monoclinic O2Zr (P2_1/c, No. 14), nitrogen-lanthanum pair (NO–LaZr), charge 0, on the O site with 4 Zr at 2.15 to 2.27 Å, atom: Zr with 6 O at 2.02 to 2.35 Å and 1 N at 2.11 Å, 2.1 Å from the defect; HSE06 ΔSCF on r²SCAN geometries (remark: such values missed their lab check, which had only other elements); binding-energy shift of the Zr 3d photoemission peak from its position in the defect-free material -0.37 eV
o-Hf0.5Zr0.5O2(100) on a-SiO2, Zr atom (bonded to 6 O at 1.97 to 2.48 Å; 2.2 Å from the defect's centre; 1.5 Å into the orthorhombic Hf0.5Zr0.5O2 from the interface) at an O vacancy with added 2 H (charge +4; 0.7 Å into the amorphous SiO2 from the interface) in a stack; r²SCAN ΔSCF on HSE06 geometries (remark: atoms' shifts narrowly missed their lab check; one small model of the interface; the alloy is an ordered stand-in; the passivant doesn't stay bonded at the defect; a final state kept from drawing electrons into an empty level); change in the same atom's Zr 3d binding energy on introducing the defect 1.83 eV
amorphous Al2O3 capped with amorphous ZrO2, Zr atom (bonded to 5 O at 2.01 to 2.12 Å; 3.6 Å from the defect's centre; 0.8 Å into the amorphous ZrO2 from the interface) at an O vacancy (charge +2; 4.1 Å into the amorphous ZrO2 from the interface) in a stack; HSE06 ΔSCF (remark: atoms' shifts narrowly missed their lab check; one small model of the interface; includes a wider rearrangement of the stack); change in the same atom's Zr 3d binding energy on introducing the defect 0.68 eV